Mg substituting for Al at the Σ3 (112)[1-10] symmetric tilt grain boundary in CsCl-type RuAl (substituting on the most compressed Al site, one solute atom per 0.87 nm²) was studied in DFT (r2SCAN) (remark: not checked against measurements; the host has moments that may be an artifact), where its segregation energy from a substitutional site in bulk RuAl (negative if bound) equals -0.13 eV. Within DFT (PBEsol), Al occupying Ru sites at the coincidence-lattice interface of RuAl(110) against Ti-terminated TiN(111) (1.64 nm² per antisite atom, 13:21 surface unit cells, rotation angle 11.3°, misfit strains of 1.7% and -1.2% taken up by TiN) (remark: not checked against measurements; an idealized interface, with no sites tried inside the TiN) is found to have a segregation energy from a substitutional site in bulk RuAl (negative if bound) (most stable site) of -0.29 eV. P substituting for Ru at the metastable form of the coincidence interface of RuAl(110) with O-terminated α-quartz SiO2(0001) (area per solute 1.26 nm², supercell with 10:6 surface cells, rotation angle 0°, in-plane strains in SiO₂ of 1.1% and -1%) was studied in DFT (PBEsol) (remark: not checked against measurements; an idealized interface, with no sites tried inside the SiO2; the partner has distorted; the clean interface may be only metastable; the interface was relaxed in a higher electronic state), where its segregation energy from a substitutional site in bulk RuAl (negative if bound) (most stable site) equals -3.76 eV. Within DFT (r2SCAN), Ru substituting for Al at the coincidence interface of RuAl(110) with Ti(0001) (substituting on the most compressed Al site, one antisite atom per 1.26 nm², matched at 10:18 surface cells, rotated by 5.3°, Ti strained by -2.2% and -4.2%) (remark: not checked against measurements; an idealized interface, with no sites tried inside the Ti; a lower structure may exist; a lower, rearranged form isn't counted) is found to have a segregation energy from a substitutional site in bulk RuAl (negative if bound) of 0.11 eV. Cl substituting for Al at the coincidence interface of RuAl(110) with Ta-terminated WC-type TaN(0001) (one solute atom per 1.51 nm², matched at 6:10 surface cells, rotated by 24.7°, TaN strained by 1.6% and -0.5%) was studied in DFT (r2SCAN) (remark: not checked against measurements; an idealized interface, with no sites tried inside the TaN), where its segregation energy from a substitutional site in bulk RuAl (negative if bound) (most stable site) equals -1.52 eV.